First-principles data

At the B3LYP-D4/C-PCM with 12 explicit outer waters level, aqueous [In(C6H4NO2)(H2O)4]²⁺ (octahedral, singlet, ligand bound by 1 carboxyl O and 1 ring N; ligand, in any protonation state: picolinate) shows an average bond distance between In and the carboxyl O of the ligand of 2.197 Å, an average In–N bond distance to the ligand ring of 2.246 Å, an average indium–water bond length of 2.192 Å, a nHB donated to outer-shell waters of 8 and a no. of H-bonds accepted from outer H₂O of 1.
According to B3LYP-D4/C-PCM with 12 explicit outer waters, [In(C₄H₄O₄)(H₂O)₅]⁺(aq) (octahedral, singlet, ligand bound by 1 carboxyl O; ligand, in any protonation state: succinate) has an average bond distance between In and the carboxyl O of the ligand of 2.180 Å, an average indium–water bond length of 2.202 Å, a nHB donated to outer-shell waters of 8 and a no. of H-bonds accepted from outer H₂O of 5.
At the B3LYP-D4/C-PCM with 12 explicit outer waters level, aqueous [In(C3H2O4)(H2O)4]⁺ (octahedral, singlet, ligand bound by 2 carboxyl O; ligand, in any protonation state: malonate) shows an average bond distance between In and the carboxyl O of the ligand of 2.155 Å, an average indium–water bond length of 2.203 Å, a nHB donated to outer-shell waters of 8 and a no. of H-bonds accepted from outer H₂O of 4.